First-principles data

HSE06+D3 run on C8O4Te2 (Pnnm) (remark: without LO-TO splitting) finished: maximum zone-center phonon frequency (no LO-TO splitting) = 1903 cm^-1